{"compound": "orthorhombic GaSi2P", "space_group": "Pmm2", "method": "r2SCAN", "CBM effective mass [m_0]": 0.36}
{"compound": "Cd5In2Te8", "space_group": "I-4m2", "method": "r²SCAN+rVV10", "CBM effective mass [m_0]": 0.15}